Formula & Symmetry & Method & Remark & Result \\
\hline
Al6Sn5 & R-3c & MACE-MPA-0 (machine-learned potential) & - & bulk modulus 48 GPa \\
CrCu4 & P-1 & r²SCAN & not the ground state & density of states within about 0.4 eV of the Fermi level 0.443 states/eV per atom; largest spin moment on one atom 3.230 μB \\
LiHF2 (lithium hydrogen difluoride) & R-3m & LC-ωPBE & - & theoretical smallest direct gap 16.32 eV \\
Br6CuLi3 & R3 & HSE & - & density 4.014 g/cm³; mean distance to the nearest neighbour 2.567 Å; lattice constant a 6.664 Å; lattice constant c 18.19 Å; mean distance from the Br site to its 4 nearest neighbours 2.680 Å \\